1. oxygen-vacancy–hydrogen complex near the interface of an amorphous HfO2 film on amorphous InGaZn4O7, a-InGaZn4O7 side of interface 1, d = 0.6 Å: HISS (remark: one site in one model; one charge is only metastable; the passivant doesn't stay bonded at the defect; a nearby site is lower; a lower state of another sort isn't counted; includes a wider rearrangement of the stack; its depth differs with its charge; the same calculation in HSE06 missed its lab check) (+3/+2) charge transition level above the a-InGaZn4O7 VBM 5.87 eV
2. O vacancy in the vicinity of the a-InGaZn4O7/a-Al2O3 interface, at a depth of 5.0 Å in amorphous InGaZn4O7 from interface 1, with 1 Ga and 3 Zn nearest neighbors: HISS (remark: one site in one model; a metastable level in HSE06; includes a wider rearrangement of the stack; the same calculation in HSE06 missed its lab check) (+1/0) charge transition level above the a-InGaZn4O7 VBM 1.72 eV